Simulation summary

hexagonal Na3I2Br(11-20) in P-6m2, No. 187, slab thickness = 8.6 Å
functional: PBE+D3(BJ)
remark: doubtful: it includes the strain energy of another functional's geometry
surface energy: 0.35 J/m²